Simulation summary

LDA on r2SCAN+rVV10 geometries run on freestanding (111)-oriented HfO2 thin film 3 cation layers thick, cut from the ferroelectric orthorhombic Pca2_1 phase, P ∥ c, 4 H2O(ads) per face, 45 Å² cell (remark: not checked against measurements; some molecules are loosely bound and turn easily; sensitive to the arrangement of H) finished: vacuum level (VL) offset of the +P face with respect to the −P face = -2.35 eV
r2SCAN+rVV10 run on a free-standing (111) film of 3 cation layers cut from polar orthorhombic (Pca21) Hf0.5Zr0.5O2, polar axis c, Hf and Zr in alternate planes, with 4 H2O taken up on each face per 45 Å² cell (remark: not checked against measurements; some molecules are loosely bound and turn easily; sensitive to the arrangement of H) finished: vacuum level (VL) offset of the +P face with respect to the −P face = -2.38 eV, change in ionization potential relative to the bare film (from the bulk VBM, averaged over both surfaces) = -0.66 eV
r2SCAN on r2SCAN+rVV10 geometries run on freestanding (101)-oriented ZrO2 thin film 6 cation layers thick, cut from the ferroelectric orthorhombic Pca2_1 phase, c-axis polarization, per 37 Å² cell: 1 extra OH⁻ on the positive side, 1 extra H⁺ on the negative side (remark: not checked against measurements; sensitive to the arrangement of H) finished: vacuum level (VL) offset of the +P face with respect to the −P face = -0.01 eV
r2SCAN on r2SCAN+rVV10 geometries run on a free-standing (0001) film of 10 cation layers cut from wurtzite (P63mc) GaN, bare (remark: not checked against measurements; the relaxation didn't fully converge; unsure, as the film's gap is nearly or fully closed in r2SCAN+rVV10) finished: vacuum level (VL) offset of the +P face with respect to the −P face = -1.58 eV